crystal, system, method, remark, "O 1s binding energy shift in the initial-state approximation, relative to the O mean in the pristine film [eV]", initial-state chemical shift of the O 1s XPS binding energy from the same atom's defect-free value [eV]
amorphous InGaZnO4, "O atom (bonded to 3 In and 1 Zn; 3.55 Å from the defect) at an O vacancy (charge 0; the missing O was bonded to 1 In, 1 Ga and 1 Zn; nearest metals Zn at 1.6 Å, Ga at 1.9 Å, In at 1.9 Å, Ga at 2.6 Å and Ga at 3.0 Å)", r²SCAN, not checked against measurements; a learned potential made the glass; with the core hole its sign may differ, -0.56, -0.08